Simulation summary

Crystal & System & Method & Remark & Result \\
\hline
amorphous SiO$_{2}$ surface with an OH density of 4.1 nm⁻² & diethylzinc adsorbed on a full inhibitor layer of (dimethylamino)trimethylsilane (bound by SiMe3(NMe2) + H* → SiC3H9* + C2H7N; 2.8 per nm²), less one molecule per cell,, 1.45 nm² cell & transition-state theory on r2SCAN+rVV10 & not checked against measurements; one patch of a glass that a learned potential made; the slab has a lower form; with estimated vibrations & Arrhenius activation energy E$_{a}$,des for desorption of the intact molecule, T = 250 °C 0.67 eV; lg(A/s⁻¹) for desorption of the undissociated molecule, T = 250 °C 17.0; log10 of the rate coefficient for molecular desorption in s⁻¹ at 150 °C 9.0; log10 of the rate coefficient for molecular desorption in s⁻¹ at 250 °C 10.5; log10 of the rate coefficient for molecular desorption in s⁻¹ at 350 °C 11.5 \\
clean (0001) surface of ruthenium & bis(acetylacetonato)dicarbonylruthenium adsorbed on a full inhibitor layer of (dimethylamino)trimethylsilane (bound by SiMe3(NMe2) → SiC5H14N* + ½ H2; 1.9 per nm²), 1.57 nm² cell & transition-state theory on r2SCAN+rVV10 & not checked against measurements; the inhibitors move aside, over an unknown barrier; with estimated vibrations & Arrhenius activation energy E$_{a}$,des for desorption of the intact molecule, T = 250 °C 1.62 eV; lg(A/s⁻¹) for desorption of the undissociated molecule, T = 250 °C 20.4; log10 of the rate coefficient for molecular desorption in s⁻¹ at 150 °C 1.1; log10 of the rate coefficient for molecular desorption in s⁻¹ at 250 °C 4.8; log10 of the rate coefficient for molecular desorption in s⁻¹ at 350 °C 7.3 \\
amorphous Si$_{3}$N$_{4}$ with surface densities of 4.3 NH$_{2}$ and 4.3 NH per nm² & MoO2Br2 adsorbed, 1.16 nm² cell & transition-state theory on optB88-vdW//r2SCAN+rVV10 & not checked against measurements; one patch of a glass that a learned potential made; the slab has a lower form & Arrhenius activation energy E$_{a}$,des for desorption of the intact molecule, T = 250 °C 1.40 eV; log10 of the rate coefficient for molecular desorption in s⁻¹ at 150 °C 1.4; log10 of the rate coefficient for molecular desorption in s⁻¹ at 250 °C 4.6; log10 of the rate coefficient for molecular desorption in s⁻¹ at 350 °C 6.7; log10 of the rate coefficient for molecular desorption in s⁻¹ at 450 °C 8.2 \\
amorphous HfO$_{2}$ surface with an OH density of 6.7 nm⁻² & tricarbonyl(trimethylenemethane)ruthenium adsorbed on a full inhibitor layer of (dimethylamino)trimethylsilane (bound by SiMe3(NMe2) + H* → SiC3H9* + C2H7N; 2.5 per nm²), less one molecule per cell,, 1.19 nm² cell & transition-state theory on HSE06-D3(BJ)//r2SCAN+rVV10 & not checked against measurements; one patch of a glass that a learned potential made; with estimated vibrations & Arrhenius activation energy E$_{a}$,des for desorption of the intact molecule, T = 250 °C 0.80 eV; log10 of the rate coefficient for molecular desorption in s⁻¹ at 150 °C 8.0; log10 of the rate coefficient for molecular desorption in s⁻¹ at 250 °C 9.9; log10 of the rate coefficient for molecular desorption in s⁻¹ at 350 °C 11.1 \\
amorphous Al$_{2}$O$_{3}$ surface with an OH density of 7.2 nm⁻² & MoO2Br2 adsorbed, 1.11 nm² cell & transition-state theory on r2SCAN+rVV10 & not checked against measurements; includes a surface proton's move; one patch of a glass that a learned potential made; the slab has a lower form & Arrhenius activation energy E$_{a}$,des for desorption of the intact molecule, T = 250 °C 1.60 eV; lg(A/s⁻¹) for desorption of the undissociated molecule, T = 250 °C 18.3; log10 of the rate coefficient for molecular desorption in s⁻¹ at 150 °C -0.7; log10 of the rate coefficient for molecular desorption in s⁻¹ at 250 °C 3.0; log10 of the rate coefficient for molecular desorption in s⁻¹ at 350 °C 5.4; log10 of the rate coefficient for molecular desorption in s⁻¹ at 450 °C 7.2 \\